Calculated properties

HSE03 predicts that chalcopyrite AgAlSe2 (-0.5% uniaxial deformation along [001]) has an onset of strong absorption (10 per μm) of 3.602 eV, a reflectance at 589 nm of 20.53 %, a refractive index at 589 nm of 2.657, an extinction coefficient at 589 nm of 0.010, a refractive index at 193 nm of 2.370 and an extinction coefficient at 193 nm of 1.474. Measurements on unstrained AgAlSe2 (chalcopyrite, I-42d) find a refractive index of 2.47.

DFT (PBEsol) gives Cs2PbZn2S4 in C2/m (+0.8% (001) biaxial strain) an onset of strong absorption (10 per μm) of 2.922 eV, a reflectance at 589 nm of 23.62 %, a refractive index at 589 nm of 2.891, an extinction coefficient at 589 nm of 0.030, a refractive index at 193 nm of 2.000 and an extinction coefficient at 193 nm of 1.505.

r²SCAN+rVV10 gives HgSnSeTe in P63mc an onset of strong absorption (10 per μm) of 1.558 eV, a reflectance at 589 nm of 36.45 %, a refractive index at 589 nm of 3.689, an extinction coefficient at 589 nm of 1.110, a refractive index at 193 nm of 1.253 and an extinction coefficient at 193 nm of 1.935.

DFT (PBEsol) predicts that CaCu2SiTe3S in Pc has an onset of strong absorption (10 per μm) of 1.835 eV, a reflectance at 589 nm of 37.85 %, a refractive index at 589 nm of 3.925, an extinction coefficient at 589 nm of 1.003, a refractive index at 193 nm of 1.683 and an extinction coefficient at 193 nm of 2.069.

r²SCAN+D3(BJ) predicts that RuO4 in C2/c (at 1.5 GPa) has an onset of strong absorption (10 per μm) of 2.726 eV, a reflectance at 589 nm of 25.02 %, a refractive index at 589 nm of 3.002, an extinction coefficient at 589 nm of 0.000, a refractive index at 193 nm of 1.756 and an extinction coefficient at 193 nm of 1.455.

DFT (r2SCAN) predicts that PbBi2S4 in Cmcm has an onset of strong absorption (10 per μm) of 1.887 eV, a reflectance at 589 nm of 45.06 %, a refractive index at 589 nm of 4.923, a refractive index at 193 nm of 0.971 and an extinction coefficient at 193 nm of 1.803.

DFT (PBEsol) predicts that FeSi-type RuGe has an onset of strong absorption (10 per μm) of 0.314 eV, a reflectance at 589 nm of 53.16 %, a refractive index at 589 nm of 4.323, an extinction coefficient at 589 nm of 2.930, a refractive index at 193 nm of 2.385 and an extinction coefficient at 193 nm of 2.898.

DFT (r2SCAN) predicts that SrLa2PbO6 in R-3 has an onset of strong absorption (10 per μm) of 3.579 eV, a reflectance at 589 nm of 13.57 %, a refractive index at 589 nm of 2.167, an extinction coefficient at 589 nm of 0.000, a refractive index at 193 nm of 2.385 and an extinction coefficient at 193 nm of 1.571.

HSE06+D3(BJ) predicts that B3N2P in Fmm2 (under 1 GPa) has an onset of strong absorption (10 per μm) of 3.247 eV, a reflectance at 589 nm of 20.12 %, a refractive index at 589 nm of 2.627, an extinction coefficient at 589 nm of 0.001, a refractive index at 193 nm of 1.946 and an extinction coefficient at 193 nm of 0.907.

rMGGAC gives ZrSeTe in I2_12_12_1 (+1% uniaxial deformation along [010]) an onset of strong absorption (10 per μm) of 2.145 eV, a reflectance at 589 nm of 28.12 %, a refractive index at 589 nm of 3.201, an extinction coefficient at 589 nm of 0.407, a refractive index at 193 nm of 1.311 and an extinction coefficient at 193 nm of 0.999.

rev-vdW-DF2 gives InSbSSe2 in P3m1 (+1% uniaxial strain along [11-20]) an onset of strong absorption (10 per μm) of 1.499 eV, a reflectance at 589 nm of 43.60 %, a refractive index at 589 nm of 3.900, an extinction coefficient at 589 nm of 1.911, a refractive index at 193 nm of 1.193 and an extinction coefficient at 193 nm of 1.577.

DFT (PBEsol) predicts that W2AlInO8 in Cm has an onset of strong absorption (10 per μm) of 2.951 eV, a refractive index at 589 nm of 2.736, an extinction coefficient at 589 nm of 0.124, a refractive index at 193 nm of 1.876 and an extinction coefficient at 193 nm of 0.784.

DD-PBE0+SOC predicts that ordered Hf0.25Ti0.75O2 in P422 has an onset of strong absorption (10 per μm) of 3.851 eV, a reflectance at 589 nm of 18.41 %, a refractive index at 589 nm of 2.503, an extinction coefficient at 589 nm of 0.000, a refractive index at 193 nm of 2.750 and an extinction coefficient at 193 nm of 1.583.

DD-r²SCANH predicts that Fr3RbBrCl3 in Amm2 (on the lattice of Fr3KBrCl3) has an onset of strong absorption (10 per μm) of 8.107 eV, a reflectance at 589 nm of 4.542 %, a refractive index at 589 nm of 1.542, an extinction coefficient at 589 nm of 0.000, a refractive index at 193 nm of 1.695 and an extinction coefficient at 193 nm of 0.000.

EV93 gives Pb2Zn2SeTe3 in P-4m2 an onset of strong absorption (10 per μm) of 1.738 eV, a reflectance at 589 nm of 36.69 %, a refractive index at 589 nm of 3.855, an extinction coefficient at 589 nm of 0.886, a refractive index at 193 nm of 1.437 and an extinction coefficient at 193 nm of 1.743.

hybrid DFT (HSE06) gives Cd2Zn3S4Te in R3m an onset of strong absorption (10 per μm) of 3.345 eV, a reflectance at 589 nm of 19.12 %, a refractive index at 589 nm of 2.553, an extinction coefficient at 589 nm of 0.042, a refractive index at 193 nm of 2.575 and an extinction coefficient at 193 nm of 1.860.

DFT (r2SCAN) gives K2Al2Se3S in Pm (using the Rb2Al2Se3S cell parameters) an onset of strong absorption (10 per μm) of 4.344 eV, a reflectance at 589 nm of 10.90 %, a refractive index at 589 nm of 1.986, an extinction coefficient at 589 nm of 0.000, a refractive index at 193 nm of 2.428 and an extinction coefficient at 193 nm of 1.429.

HSE06+D3 predicts that Zr2SOH2Br2 in Pm ([100], [010] shear strain component = +3.6%) has an onset of strong absorption (10 per μm) of 3.652 eV, a reflectance at 589 nm of 18.09 %, a refractive index at 589 nm of 2.480, an extinction coefficient at 589 nm of 0.000, a refractive index at 193 nm of 2.577 and an extinction coefficient at 193 nm of 1.537.

GW (G₀W₀@HSE06) gives In3Al3Sb2As4 in P3m1 an onset of strong absorption (10 per μm) of 2.623 eV, a reflectance at 589 nm of 30.98 %, a refractive index at 589 nm of 3.493, an extinction coefficient at 589 nm of 0.235, a refractive index at 193 nm of 1.450 and an extinction coefficient at 193 nm of 2.686.

DFT (r2SCAN) gives SrAg2SnS3Se in P2 an onset of strong absorption (10 per μm) of 2.402 eV, a reflectance at 589 nm of 26.03 %, a refractive index at 589 nm of 3.072, an extinction coefficient at 589 nm of 0.174, a refractive index at 193 nm of 2.076 and an extinction coefficient at 193 nm of 1.775.

r²SCAN+D3(BJ) predicts that MgGa2SnO6 in P-3m1 has an onset of strong absorption (10 per μm) of 4.746 eV, a reflectance at 589 nm of 11.24 %, a refractive index at 589 nm of 2.003, an extinction coefficient at 589 nm of 0.093, a refractive index at 193 nm of 2.009 and an extinction coefficient at 193 nm of 0.429.

DFT (r2SCAN) gives K2YAsO4 in P2/m an onset of strong absorption (10 per μm) of 3.878 eV, a reflectance at 589 nm of 16.10 %, a refractive index at 589 nm of 2.341, an extinction coefficient at 589 nm of 0.001, a refractive index at 193 nm of 2.392 and an extinction coefficient at 193 nm of 1.560.

DFT (r2SCAN) predicts that Cu2SiSe3 in Cc has an onset of strong absorption (10 per μm) of 1.526 eV, a reflectance at 589 nm of 30.92 %, a refractive index at 589 nm of 3.298, an extinction coefficient at 589 nm of 0.790, a refractive index at 193 nm of 2.448 and an extinction coefficient at 193 nm of 1.782.

r²SCAN+D3(BJ) predicts that HSbSe2 in C2/m has an onset of strong absorption (10 per μm) of 2.163 eV, a reflectance at 589 nm of 37.29 %, a refractive index at 589 nm of 4.090, an extinction coefficient at 589 nm of 0.422, a refractive index at 193 nm of 0.923 and an extinction coefficient at 193 nm of 1.868.

r²SCAN+D3(BJ) gives HF3 in P2_1/m (remark: doubtful: it relaxed to a cell whose proportions differ from the given one's by over 8%) an onset of strong absorption (10 per μm) of 4.360 eV, a reflectance at 589 nm of 2.827 %, a refractive index at 589 nm of 1.404, an extinction coefficient at 589 nm of 0.000, a refractive index at 193 nm of 1.396 and an extinction coefficient at 193 nm of 0.000.

hybrid DFT (HSE06) gives Ag2HfSSe2 in C2/m an onset of strong absorption (10 per μm) of 2.495 eV, a reflectance at 589 nm of 28.41 %, a refractive index at 589 nm of 3.278, an extinction coefficient at 589 nm of 0.118, a refractive index at 193 nm of 2.119 and an extinction coefficient at 193 nm of 1.618.

DD-RSH-CAM gives Fr2NiH4 in I4/mmm (under 1.5 GPa) an onset of strong absorption (10 per μm) of 4.938 eV, a reflectance at 589 nm of 6.586 %, a refractive index at 589 nm of 1.690, an extinction coefficient at 589 nm of 0.000, a refractive index at 193 nm of 1.735 and an extinction coefficient at 193 nm of 0.309.

mTASK gives thortveitite-type Mg2As2O7 in C2/m an onset of strong absorption (10 per μm) of 6.661 eV, a reflectance at 589 nm of 5.572 %, a refractive index at 589 nm of 1.618, an extinction coefficient at 589 nm of 0.000, a refractive index at 193 nm of 1.923 and an extinction coefficient at 193 nm of 0.073.

mBJ predicts that LuHfNO2 in Imma has an onset of strong absorption (10 per μm) of 4.148 eV, a reflectance at 589 nm of 15.69 %, a refractive index at 589 nm of 2.312, an extinction coefficient at 589 nm of 0.001, a refractive index at 193 nm of 2.248 and an extinction coefficient at 193 nm of 1.137.

hybrid DFT (HSE06) gives CuAlS2 in Cm an onset of strong absorption (10 per μm) of 3.103 eV, a reflectance at 589 nm of 20.10 %, a refractive index at 589 nm of 2.625, an extinction coefficient at 589 nm of 0.026, a refractive index at 193 nm of 2.830 and an extinction coefficient at 193 nm of 1.186. When CuAlS2 (chalcopyrite, I-42d) is measured, the refractive index is 2.4.

HSE06+D3(BJ) gives Ta3SBr7 in Cm (+3% uniaxial deformation along [010]) an onset of strong absorption (10 per μm) of 1.743 eV, a reflectance at 589 nm of 14.55 %, a refractive index at 589 nm of 2.216, an extinction coefficient at 589 nm of 0.175, a refractive index at 193 nm of 2.402 and an extinction coefficient at 193 nm of 0.862.

hybrid DFT (HSE06) gives CsKCa2Sb2 in P4mm (using the CsKCa2Bi2 cell parameters) an onset of strong absorption (10 per μm) of 2.585 eV, a reflectance at 589 nm of 24.54 %, a refractive index at 589 nm of 2.963, an extinction coefficient at 589 nm of 0.037, a refractive index at 193 nm of 0.870 and an extinction coefficient at 193 nm of 1.062.